DFT results

compound; symmetry; case; lab value; method; remark; result
SnIn6Pt2Ce; I4/mmm; (103) surface; -; RPBE; -; E_surf 0.65 J/m²
Cu16Al15SbSe16S16; C2; (011) surface; -; r2SCAN; perhaps lowered by a distortion; E_surf 0.48 J/m²
ferberite (iron tungstate); -; element: O, face: (0 0 1); -; r²SCAN+U; -; surface oxygen vacancy formation energy 4.24 eV
Nb8CaSr15O24N8; Cm; -; -; r2SCAN; -; mean atomic volume 14.7 Å3/atom
beta-strontium orthosilicate; -; face: (1 0 -1); -; a search for surface states (r²SCAN); -; "computed total extent of surface states into the band gap 1.35 eV; computed energy by which filled surface states extend into the bandgap 0.18 eV; computed band gap narrowing due to unoccupied surface states 1.17 eV"
FeCo5; P-3m1; -; -; r²SCAN+rVV10; -; compression modulus 211 GPa
Zr3Ca5F22; P21212; -; -; r2SCAN; -; heat of formation -4.18 eV atom⁻¹
In2Ag2GeS6; Cc; -; band gap 2.3 eV (monoclinic); HSE06; -; computed band-gap energy 2.07 eV
TiZr5N6; Cmcm; (010) surface; -; the study of adsorption in HSE06 (starting from r²SCAN's structures); -; "H adsorption energy (HSE06) -1.14 eV; S adsorption energy (HSE06) -3.24 eV; HSE06 adsorption energy difference ΔE_H* − ΔE_S* 2.10 eV"
ordered Zr0.5Ti0.5Te2; P2/m; -; -; r²SCAN+D4; -; net spin moment 0.00 μB per atom
strontium nitrate; Pa-3; -; -; r2SCAN; -; net spin moment 0.00 μB per atom
chalcopyrite silver indium sulfide; -; -; -; r2SCAN; -; r2SCAN high-frequency relative permittivity 6.61
Ca8Y7Bi8ZrSe32; C2/m; -; -; HSEsol; -; net spin moment 0.00 μB per atom
scheelite-type YVO4; I41/a; ion: H, by: interstitial, directions: 3; -; a learned potential (on structures that it relaxed and DFT didn't); -; ML-potential 3D percolation barrier for interstitial H migration 0.683 eV
SnGa2MgAs4; I-42m; (001) surface; -; r2SCAN; -; E_surf 0.79 J/m²
beta-NaFeO2-type lithium thioindate; -; -; -; the study of doping limits (r²SCAN+rVV10, against HSE06's band edges); -; "EC − EF at the n-type doping limit 0.01 eV; lowest Fermi level attainable by p-type doping, referenced to the VBM 0.85 eV"
Cu3PdZr4; Cm; (201) surface; -; r2SCAN; -; E_surf 1.81 J/m²
Be4Ti; I4/mmm; -; -; r2SCAN; -; heat of formation -0.10 eV atom⁻¹
α-gallium nitride; -; neutral N vacancy defect (VN), at the N-rich extreme; -; r2SCAN; -; E_f 4.03 eV
KZn4Sb3O12; R3; -; -; r2SCAN; -; net spin moment 0.00 μB per atom
Bi2Ca4O9; P-3c1; -; -; r2SCAN; -; "self-trapped hole level depth 1.83 eV; self-trapping energy EST of a hole 0.582 eV"
Zn2HgMgSe4; I-42m; interstitial Ag atom (Ag_i); -; a hydrogen-like model (on r²SCAN+rVV10's band mass); a hydrogen-like estimate; "position of the defect's donor level below E_CBM 0.02 eV; depth ΔE of the deepest defect level from the closer of Ec and Ev 0.02 eV"
Cd2Mg2Te3Se; Cm; -; -; HSE06; -; "computed lowest direct bandgap 2.13 eV; computed energy gap including spin-orbit interaction 1.89 eV"
K3NdAs2S8; C2/c; -; -; r²SCAN+rVV10; -; "density ρ 2.91 g/cm3; formation energy with respect to competing phases -7 meV per atom"